At the DFT (r2SCAN) level, W substituting for Ni at the (101) twin boundary in MnP-type NiSi (substituting on the most open Ni site, one solute atom per 1.01 nm²) (remark: not checked against measurements) shows a segregation energy relative to a substitutional site in bulk NiSi (negative = favorable segregation) of -0.21 eV.